Calculated properties

According to r2SCAN, a nearest-neighbor Hf_Zr–V_O pair in monoclinic ZrO2 (space group P2_1/c) (q = +2, 3-fold coordinated O site, host O–Zr bond lengths 2.05–2.16 Å) has a Bader charge of O (one atom 1.8 Å from the defect's centre) of -1.38 e, a Bader charge of O (one atom 2.0 Å from the defect's centre) of -1.32 e, a Bader charge of O (one atom 2.1 Å from the defect's centre) of -1.31 e, a Bader charge of O (one atom 2.5 Å from the defect's centre) of -1.36 e, a Bader charge of O (one atom 2.7 Å from the defect's centre) of -1.35 e and a Bader charge of Zr (one atom 2.9 Å from the defect's centre) of 2.63 e.

According to r2SCAN, a nearest-neighbor Ti_Hf–Zr_Hf pair in m-HfO2 (q = 0) has a Bader charge of O (one atom 4.0 Å from the defect's centre) of -1.32 e, a Bader charge of O (one atom 4.1 Å from the defect's centre) of -1.35 e and a Bader charge of Hf (one atom 4.1 Å from the defect's centre) of 2.65 e.

At the r²SCAN on r²SCAN+rVV10 geometries level, an O atom (in C2H3O2; bonded to C, and to Al of the surface) of reacted acetic acid (split into C2H3O2 (on Al) and H (on O)) on clean amorphous Al2O3 surface (adsorbed at a surface density of 0.90 × 10¹⁴ per cm²) (remark: one small patch, and a learned potential made the glass; other products may be lower) shows a Bader charge of O (ground state) of -1.38 e, a Bader charge of O (with the core hole, counting its charge) of -0.77 e and an adsorbate's gain of Bader electrons with the core hole (which overstates the charge transfer) of 0.11.

According to r²SCAN on r²SCAN+rVV10 geometries, a surface O atom (bonded to Si, and to O of the adsorbate; 2.2 Å below the adsorbate-free surface's top heavy atom) beside adsorbed atomic O on α-quartz SiO2(10-10) surface with vicinal silanols at 7.6 per square nanometre (adsorbed at a surface density of 0.76 × 10¹⁴ per cm²) (remark: at best metastable, as a reacted form is lower; a bond of the surface opens) has a Bader charge of O (ground state) of -0.82 e.

At the r2SCAN level, Sc on Ce's site in ceria (CeO2) (space group Fm-3m) (charge -1, atom: O with 1 Sc at 2.33 Å and 3 Ce at 2.33 Å, 2.3 Å from the defect) shows a Bader charge of O (ground state) of -1.22 e and a change in the Bader charge of O (from the perfect crystal) of -0.03 e.

At the r²SCAN on r²SCAN+rVV10 geometries level, a surface O atom (bonded to 3 La, and to Al of the adsorbate; 0.3 Å below the adsorbate-free surface's top heavy atom; one of 2 alike) beside the adsorbed product of the step O-H* + O-AlMe(OiPr)* → (O)2Al(OiPr)* + CH4 (earlier: AlMe2(OiPr) monomer binds at O-H and loses Me as CH4) on hydroxyl-terminated hexagonal La2O3(0001) with a surface OH density of 10.0 nm⁻² (adsorbed at a surface density of 0.83 × 10¹⁴ per cm²) (remark: one of several forms of this termination; the surface is metastable, as it has a lower form; the product may have lower forms) shows a Bader charge of O (ground state) of -1.51 e and a range of the initial-state O 1s shifts over the like atoms (highest less lowest) of 0.10 eV.

According to r2SCAN, a nearest-neighbor Ge_Y–Si_Y pair in cubic Y2O3 (charge state 0, Y site with 6 O neighbours at 2.25–2.33 Å and Y site with 6 O neighbours at 2.28 Å) has a Bader charge of O (one atom 1.6 Å from the defect's centre) of -1.59 e, a Bader charge of O (one atom 1.7 Å from the defect's centre) of -1.39 e, a Bader charge of O (one atom 2.4 Å from the defect's centre) of -1.59 e, a Bader charge of O (one atom 2.6 Å from the defect's centre) of -1.60 e, a Bader charge of Y (one atom 2.8 Å from the defect's centre) of 2.20 e and a Bader charge of O (one atom 3.0 Å from the defect's centre) of -1.43 e.

According to r2SCAN, a nearest-neighbor C_O–Ti_In pair in bixbyite In2O3 (space group Ia-3) (q = +1, 6-fold coordinated In site, host In–O bond lengths 2.13–2.23 Å) has a Bader charge of O (one atom 1.5 Å from the defect's centre) of -1.15 e, a Bader charge of O (one atom 2.3 Å from the defect's centre) of -1.28 e, a Bader charge of O (one atom 2.4 Å from the defect's centre) of -1.28 e, a Bader charge of O (one atom 2.5 Å from the defect's centre) of -1.29 e, a Bader charge of O (one atom 2.9 Å from the defect's centre) of -1.29 e and a Bader charge of In (mean over 2 atoms 3.0 Å from the defect's centre, the lower in value of 2 sorts there) of 1.79 e.

At the r2SCAN level, a nearest-neighbor F_O–Ta_Hf pair in HfZrO4 (space group Pc) (-2 charge state, polar o-phase, Hf and Zr ordered on alternate (001) planes, O site with O–Hf = 2.13–2.25 Å (×2) and O–Zr = 2.13–2.26 Å (×2)) shows a Bader charge of O (mean over 2 atoms 1.8 Å from the defect's centre) of -1.32 e, a Bader charge of O (one atom 2.5 Å from the defect's centre) of -1.30 e, a Bader charge of O (one atom 2.6 Å from the defect's centre) of -1.33 e, a Bader charge of O (one atom 2.7 Å from the defect's centre) of -1.30 e, a Bader charge of Hf (one atom 2.8 Å from the defect's centre) of 2.66 e and a Bader charge of Zr (one atom 2.8 Å from the defect's centre) of 2.66 e.

At the r2SCAN level, Ag on Ti's site in tetragonal SrTiO3 (space group I4/mcm) (charge +1, atom: O with 1 Ag at 1.98 Å, 1 Ti at 2.01 Å and 4 Sr at 2.61 to 2.94 Å, 2.0 Å from the defect) (remark: metastable, as the same atoms form a lower defect) shows a Bader charge of O (ground state) of -1.12 e and a change in the Bader charge of O (from the perfect crystal) of 0.19 e.

According to r2SCAN, a nearest-neighbor B_Si–H_i pair in hafnon (HfSiO4) (q = 0) has a Bader charge of O (one atom 1.4 Å from the defect's centre) of -1.32 e, a Bader charge of O (one atom 1.5 Å from the defect's centre) of -1.47 e, a Bader charge of O (one atom 1.8 Å from the defect's centre) of -1.49 e, a Bader charge of O (one atom 2.1 Å from the defect's centre) of -1.47 e, a Bader charge of Hf (one atom 2.8 Å from the defect's centre) of 2.75 e and a Bader charge of O (one atom 2.8 Å from the defect's centre) of -1.49 e.

According to r²SCAN on r²SCAN+rVV10 geometries, an O atom (bonded to H and C, and to Cu of the surface) of intact adsorbed tBuOH on pristine Cu(111) (adsorbed at a surface density of 1.14 × 10¹⁴ per cm²) has a Bader charge of O (ground state) of -1.19 e, a Bader charge of O (with the core hole, counting its charge) of -1.09 e and an adsorbate's gain of Bader electrons with the core hole (which overstates the charge transfer) of 0.40.

According to r²SCAN on r²SCAN+rVV10 geometries, a surface O atom (bonded to 2 Ti, and to Al of the adsorbate; level with the adsorbate-free surface's top heavy atom) beside intact adsorbed AlMe2Cl on clean anatase TiO2(101) (adsorbed at a surface density of 0.86 × 10¹⁴ per cm²) has a Bader charge of O (ground state) of -1.32 e and a Bader charge of O (with the core hole, counting its charge) of -0.83 e.